DFT (PBEsol) predicts that ordered Mg0.75Zn0.25Se (space group #215) has a static dielectric constant of 8.0. r2SCAN meta-GGA gives Ag2ZnGeS4 (space group #7) a static dielectric constant of 9.0. r²SCAN+D3(BJ) gives MgGa2HfO6 (space group #146) a static dielectric constant of 14.6. DFT (PBEsol) gives Bi2O2S (space group Pnnm) (at 12 GPa) (remark: doubtful) a static dielectric constant of 58.3. DFT (PBEsol) gives ordered Rb0.5K0.5TlCl2 (space group #10) a static dielectric constant of 11.4. DFT (PBEsol) gives LiYTe2 (space group #156) a static dielectric constant of 13.8. DFT (PBEsol) gives Li2MgZnN2 (space group R3m) a static dielectric constant of 12.9. r2SCAN meta-GGA gives CdB2PbO6 (space group R-3) (-1.2% biaxial strain in the (10-10) plane) a static dielectric constant of 11.2.